| formula | symmetry | case | method | 50th-percentile optical transition energy [eV] |
|---|---|---|---|---|
| tetragonal Na2CuPS4 | No. 121 | - | DFT-PBEsol | 5.229 |
| tetragonal La2MoO6 | No. 121 | 3 GPa | DFT (r2SCAN) | 8.313 |